DFT results

## CsRbBa3IrTa3O13 (space group Cmcm)
r2SCAN+rVV10 results
shear modulus: 64 GPa
Young's modulus: 162 GPa

## Hg2TiTe4 (space group I-4, no. 82)
HSE06 results
theoretical band gap: 0.75 eV

## LaLu(CN2)3 (space group R3c, no. 161), (10-11) face
r2SCAN results
surface energy: 0.72 J/m2

## Li2Hf3Te7 (space group R3)
HSE06 results
theoretical band gap: 0.64 eV

## ordered Hf0.5Ti0.5O2 (space group Pca21, no. 29), (1 0 0) face, on: cation
r2SCAN results
remark: with the H2O split
adsorption energy of H2O on a metal or metalloid ion: -1.88 eV
adsorption energy of H2O on a metal or metalloid ion less that of NH3: -0.27 eV

## 1T-titanium(IV) sulfide
r2SCAN+rVV10 results
density: 3.21 g/cm³
energy above competing phases: -28 meV/atom
cohesive energy: 5.20 eV/atom
experiment: density 3.22 g/cm³ (293 K), cohesive energy 326.2 kcal/mol (CdI2 type)

## Li2SrSiSe4 (space group I-42m, no. 121), neutral selenium-site vacancy (V(Se))
r2SCAN results
change of the net moment by a vacancy: 0.00 μB

## BaSc8C4 (space group P21/m, no. 11)
r2SCAN results
net moment: 0.00 μB/atom